First-principles data

A W atom (in Cl3OW; bonded to O and 3 Cl, and to 2 Mo of the surface) of reacted WOCl4 (split into Cl3OW (on Mo) and Cl (on Mo)) on bare Mo(110) (coverage 0.89 per nm²) was studied in r²SCAN on r²SCAN+rVV10 geometries (remark: other products may be lower), where its Bader charge of W (ground state) equals 1.33 e, its Bader charge of W (with the core hole, counting its charge) equals 0.93 e and its adsorbate's gain of Bader electrons with the core hole (which overstates the charge transfer) equals 1.23.

Within r²SCAN on r²SCAN+rVV10 geometries, a surface W atom (bonded to 10 W, and to Sn of the adsorbate; level with the adsorbate-free surface's top heavy atom) beside intact adsorbed Sn(NMe2)4 on adsorbate-free W(110) (adsorption density 0.88 nm⁻²) (remark: at best metastable, as a reacted form is lower) is found to have a Bader charge of W (ground state) of -0.04 e and a Bader charge of W (with the core hole, counting its charge) of -0.63 e.

Al-site W (W_{Al}) in cubic PtAl2 (platinum dialuminide) (space group Fm-3m) was studied in r²SCAN, where its Bader charge of W equals 0.91 e, its magnetic moment of W equals 0 μB, its relaxation volume equals 2.5 Å³, its shortest W-Pt distance equals 2.54 Å and its shortest W-Al distance equals 2.97 Å.

Within r²SCAN, interstitial W diffusion in hexagonal TaN (tantalum mononitride) (space group P-62m) is found to have a Bader charge of W (in the lowest state) of -0.18 e, a magnetic moment of W (in the lowest state) of 0 μB, a relaxation volume (in the lowest state) of 22.4 Å³, a shortest W-N distance (in the lowest state) of 2.15 Å and a shortest W-Ta distance (in the lowest state) of 2.35 Å.

Within r²SCAN on r²SCAN+rVV10 geometries, a W atom (in F5W; bonded to 5 F, and to O of the surface) of the adsorbed product of the step WF6 → WF5* + F* on Ru(0001), with a quarter layer of O in hcp hollows (2×2) (coverage 0.99 per nm²) (remark: the product may have lower forms) is found to have a Bader charge of W (ground state) of 3.22 e, a Bader charge of W (with the core hole, counting its charge) of 2.87 e and an adsorbate's gain of Bader electrons with the core hole (which overstates the charge transfer) of 1.17.

A W atom (bonded to 5 Cl, and to O of the surface) of intact adsorbed WCl5 on (101) surface of α-cristobalite SiO2 with a single-silanol density of 4.9 nm⁻² (adsorption density 0.61 nm⁻²) was studied in r²SCAN on r²SCAN+rVV10 geometries, where its Bader charge of W (ground state) equals 2.31 e, its Bader charge of W (with the core hole, counting its charge) equals 2.05 e, its local spin moment of W (ground state) equals 0.80 μB, its local spin moment of W (with the core hole) equals 0.68 μB and its adsorbate's gain of Bader electrons with the core hole (which overstates the charge transfer) equals 0.15.

Within r²SCAN, W interstitial in a-HfO2 (in the 0 charge state, mean over the most stable site of each cell) (remark: a learned potential made the glass) is found to have a Bader charge of W of 0.89 e and a net spin moment of 0.5 μB.

Within r²SCAN, W migration by the interstitial mechanism in Pd2Si (space group P-62m) is found to have a Bader charge of W (at the transition state) of 0.82 e, a magnetic moment of W (at the transition state) of 0 μB, a relaxation volume (at the transition state) of 27.0 Å³, a shortest W-Si distance (at the transition state) of 2.41 Å and a shortest W-Pd distance (at the transition state) of 2.43 Å.

Within r²SCAN on r²SCAN+rVV10 geometries, a W atom (in F4W; bonded to 4 F, and to 2 O of the surface) of the adsorbed product of the step O-H* + O-WF5* → (O)2WF4* + HF (earlier: WF6 binds at O-H and loses F as HF) on a-InGaZnO4 (6.9 OH/nm²) (adsorption density 0.86 nm⁻²) (remark: one small patch, and a learned potential made the glass; the surface is metastable, as it has a lower form; the product may have lower forms) is found to have a Bader charge of W (ground state) of 3.27 e.

W migration by the interstitial mechanism in TiSi (space group Pnma) (axes b < c < a) was studied in r²SCAN, where its Bader charge of W (in the lowest state) equals -0.49 e, its magnetic moment of W (in the lowest state) equals 0 μB, its relaxation volume (in the lowest state) equals 25.6 Å³, its shortest W-Si distance (in the lowest state) equals 2.36 Å and its shortest W-Ti distance (in the lowest state) equals 2.52 Å.